r²SCANh run on Y4TiN5 (I4) finished: net spin moment = 0.00 μB per atom